{"formula": "amorphous InGaZnO4 surface at a coverage of 6.9 OH per nm²", "case": "surface O atom (bonded to H, and to C of the adsorbate; donating an H bond to O; 1.2 Å above the adsorbate-free surface's top heavy atom) beside reacted CO2 (turned into CHO3 (with OH from the slab, on In and Zn)), coverage 0.86 × 10¹⁴ cm⁻²", "xc": "PBEsol ΔSCF on r2SCAN+rVV10 geometries", "remark": "its lab check passed, but had no case like this; one small patch, and a learned potential made the glass; the surface is metastable, as it has a lower form; other products may be lower", "O 1s binding energy (referenced to the vacuum level of the adsorbate-free surface, calibrated to one measured line) [eV]": 538.03, "XPS chemical shift of O 1s from the substrate component [eV]": 3.38}
{"formula": "α-cristobalite SiO2(101) with 4.9 single silanols per nm²", "case": "surface O atom (bonded to Si; accepting an H bond from N, accepting an H bond from O; level with the adsorbate-free surface's top heavy atom) beside reacted Nb(NtBu)(NEt2)3 (turned into C16H41N4Nb (with H2 from the slab, on O)), coverage 0.61 per nm²", "xc": "r2SCAN ΔSCF on r2SCAN+rVV10 geometries", "remark": "its lab check passed, but had no case like this; other products may be lower", "O 1s binding energy (referenced to the vacuum level of the adsorbate-free surface, calibrated to one measured line) [eV]": 535.06, "XPS chemical shift of O 1s from the substrate component [eV]": -2.92, "O 1s core-level shift excluding final-state screening, relative to the same line of the substrate [eV]": -2.23, "final-state contribution to the O 1s core-level shift relative to the substrate peak [eV]": -0.69}
{"formula": "bare bixbyite In2O3(111)", "case": "surface O atom (bonded to 2 In, and to Hf of the adsorbate; 0.3 Å above the adsorbate-free surface's top heavy atom) beside the adsorbed product of the step HfCl4 → HfCl3* + Cl*, coverage 0.56 per nm²", "xc": "PBEsol ΔSCF on r2SCAN+rVV10 geometries", "remark": "its lab check passed, but had no case like this; the product may have lower forms", "O 1s binding energy (referenced to the vacuum level of the adsorbate-free surface, calibrated to one measured line) [eV]": 535.11, "XPS chemical shift of O 1s from the substrate component [eV]": 0.01}
{"formula": "amorphous Al2O3 between TaN(001) electrodes with 4.8 more O per nm²", "case": "O atom (bonded to 3 Al at 1.81 to 1.86 Å; 5.1 Å into the amorphous Al2O3 from the electrode's outer plane) in a stack", "xc": "PBEsol ΔSCF on r2SCAN geometries", "remark": "atoms' shifts narrowly missed their lab check; one small model of the interface; the stack has a lower, rebuilt form; the oxide's binding energies are probably too high", "O 1s BE (vs. EF, calibrated to one measured line) [eV]": 532.23}
{"formula": "bare Mo(110) slab", "case": "O atom (bonded to H and C, and to 2 Mo of the surface) of intact adsorbed hexafluoroacetylacetone (enol), coverage 0.89 × 10¹⁴ cm⁻²", "xc": "RPBE ΔSCF on r2SCAN+rVV10 geometries", "remark": "its lab check passed, but had no case like this", "O 1s BE (vs. EF, one-point calibration to experiment) [eV]": 533.82}
{"formula": "clean (110)-oriented NiAl surface", "case": "O atom (bonded to 2 Al and Ni of the surface) of adsorbed atomic O, coverage 1.08 × 10¹⁴ cm⁻²", "xc": "r2SCAN ΔSCF on r2SCAN+rVV10 geometries", "remark": "its lab check passed, but had no case like this", "O 1s BE (vs. EF, one-point calibration to experiment) [eV]": 529.70}
{"formula": "amorphous HfO2 with 6.7 OH per nm²", "case": "surface O atom (bonded to 3 Hf; 3.9 Å below the adsorbate-free surface's top heavy atom) beside reacted MoOCl4 (split into Cl3MoO (on O) and Cl (on Hf)), coverage 0.84 per nm²", "xc": "PBEsol ΔSCF on r2SCAN+rVV10 geometries", "remark": "its lab check passed, but had no case like this; one small patch, and a learned potential made the glass; other products may be lower", "O 1s binding energy (referenced to the vacuum level of the adsorbate-free surface, calibrated to one measured line) [eV]": 534.31, "XPS chemical shift of O 1s from the substrate component [eV]": -0.20}
{"formula": "amorphous Al2O3 with 7.2 OH per nm²", "case": "surface O atom (bonded to 3 Al; accepting an H bond from O; 3.0 Å below the adsorbate-free surface's top heavy atom) beside intact adsorbed BF3, coverage 0.90 per nm²", "xc": "PBEsol ΔSCF on r2SCAN+rVV10 geometries", "remark": "its lab check passed, but had no case like this; one small patch, and a learned potential made the glass; the surface is metastable, as it has a lower form; a bond of the surface opens", "O 1s binding energy (referenced to the vacuum level of the adsorbate-free surface, calibrated to one measured line) [eV]": 536.07, "XPS chemical shift of O 1s from the substrate component [eV]": 0.03}
{"formula": "clean C54-TiSi2(001)", "case": "O atom (bonded to C and Al, and to Ti of the surface) of intact adsorbed AlMe2(OiPr), coverage 0.64 × 10¹⁴ cm⁻²", "xc": "r2SCAN ΔSCF on r2SCAN+rVV10 geometries", "remark": "its lab check passed, but had no case like this; the thin slab distorts; the surface is metastable, as it has a lower form; a bond of the surface opens", "O 1s BE (vs. EF, one-point calibration to experiment) [eV]": 531.86}
{"formula": "gaseous tricarbonyl(nitrosyl)cobalt (Co(CO)3(NO))", "case": "O atom (bonded to C; one of 3 alike), isolated molecule", "xc": "HSE06 ΔSCF on r2SCAN+rVV10 geometries", "EB(O 1s) (E_vac = 0, calibrated to one experimental line) [eV]": 540.13, "XPS chemical shift of O 1s vs. O bonded to 2 H in H2O(g) [eV]": 0.23}
{"formula": "clean (100)-oriented MgO surface", "case": "surface O atom (bonded to 5 Mg, and to Si of the adsorbate; 0.2 Å above the adsorbate-free surface's top heavy atom) beside intact adsorbed SiF4, coverage 0.71 × 10¹⁴ cm⁻²", "xc": "r2SCAN ΔSCF on r2SCAN+rVV10 geometries", "remark": "its lab check passed, but had no case like this", "O 1s binding energy (referenced to the vacuum level of the adsorbate-free surface, calibrated to one measured line) [eV]": 536.33, "XPS chemical shift of O 1s from the substrate component [eV]": 2.46, "O 1s core-level shift excluding final-state screening, relative to the same line of the substrate [eV]": 1.97, "final-state contribution to the O 1s core-level shift relative to the substrate peak [eV]": 0.49}
{"formula": "bare W(110) slab", "case": "O atom (in C8H10O2Ru; bonded to C, and to W of the surface) of reacted tricarbonyl(2,3-dimethylbutadiene)ruthenium (split into C8H10O2Ru (on W) and CO (on W)), coverage 0.88 × 10¹⁴ cm⁻²", "xc": "r2SCAN ΔSCF on r2SCAN+rVV10 geometries", "remark": "its lab check passed, but had no case like this; other products may be lower", "O 1s BE (vs. EF, one-point calibration to experiment) [eV]": 530.80}